Calculated properties

| crystal | system | functional | remark | Cl 2p3/2 core-level binding energy (CLBE, Fermi-level reference, aligned to one measured peak) [eV] |
|---|---|---|---|---|
| uncovered (0001) face of ruthenium | Cl atom (bonded to Nb, and to 2 Ru of the surface; one of 2 alike) of intact adsorbed NbCl5, at a coverage of 0.99/nm² | RPBE ΔSCF on r2SCAN+rVV10 geometries | its lab check passed, but had no case like this | 198.88 |